Cl-covered Si(001)-2×1, reaction H2(g) + Cl* → H* + HCl(g) (exchange with a surface group; the two bonds swap partners) at a surface Ge atom next to Ge, lateral cell area of 2.36 nm² / ωB97M-V//r2SCAN+rVV10 with a CCSD(T) cluster correction (remark: not checked against measurements) / reactant adsorption energy (negative if bound) -0.04 eV / energy change on going from the separated reactants to the separated products 0.43 eV / reaction energy ΔE, separated reactants → adsorbed products (before desorption) 0.24 eV / energy required to desorb the gaseous product 0.19 eV
hydroxyl-terminated α-Al<sub>2</sub>O<sub>3</sub>(0001), 15.3 bridging OH per nm², reaction O-H* + MoF6 → O-MoF5* + HF (first ligand exchange), lateral cell area of 1.37 nm² / ωB97M-V//r2SCAN+rVV10 (remark: r2SCAN+rVV10 missed its lab check on barriers) / activation energy referenced to an intermediate 0.27 eV / saddle-point energy relative to the separated reactants -0.48 eV / reverse barrier from an intermediate 0.88 eV / effective energy barrier including the desorption step (largest climb from any state to any later state) 0.61 eV
gaseous trifluoroacetic acid (CF3COOH), O atom (bonded to H and C), single molecule in vacuum / RPBE ΔSCF on r2SCAN+rVV10 geometries / O 1s XPS binding energy on the vacuum scale with single-line experimental calibration 541.17 eV / O 1s binding energy shift relative to O bonded to 2 H in gas-phase H<sub>2</sub>O 1.27 eV
gaseous butanol (BuOH), O atom (bonded to H and C), isolated molecule / r2SCAN+rVV10 / d(O–H) 0.96 angstrom / d(O–C) 1.43 angstrom
one Al atom filling a monovacancy 2.2 Å beneath the W(110) surface / rev-vdW-DF2 (remark: this method missed its lab check on pure metals) / Al_W defect formation energy with chemical potentials from solid Al and solid W 0.21 eV / seg. energy (ref. like site at depth 4.4 Å, negative favors this site) 0.13 eV
the reaction AlBrCl2* → AlBrCl* + Cl* on Al-terminated Al3Ta(110) / harmonic transition-state theory on rev-vdW-DF2 (remark: this method missed its lab check on barriers) / base-10 logarithm of the forward reaction rate constant in s⁻¹ at 200 °C 7.7 / base-10 logarithm of the forward reaction rate constant in s⁻¹ at 300 °C 8.7 / base-10 logarithm of the forward reaction rate constant in s⁻¹ at 400 °C 9.3 / common logarithm of the rate constant of the back reaction in s⁻¹ per site, at 300 °C and unit coverages 12.0 / log10 of the reactive sticking probability at 300 °C 0.0
gas-phase dissociative electron attachment e⁻ + Pd(allyl)(OH) → Pd(OH)⁻ + allyl / r2SCAN-D4//ωB97X-D3(BJ) (remark: not checked against measurements) / E<sub>th</sub> (thermochemical, 0 K) 1.53 eV
Ta (Im-3m), free-standing 0.57 nm diameter [111] nanowire, 4 atoms per repeat, 300 K, current along the wire / RPBE on rescaled r2SCAN geometries (remark: not checked against measurements; partly reconstructed from the ideal cut) / ballistic conductance G<sub>b</sub> 5.13 G₀ / specific ballistic conductance G<sub>b</sub>/A 1.54 ×10¹⁵ S/m² / (G<sub>bal</sub>/A)/(G<sub>bal</sub>/A)_bulk 0.914 / CRTA conductivity divided by the bulk value at identical τ 1.05 / relative contribution of the majority spin channel to the total ballistic conductance 44 %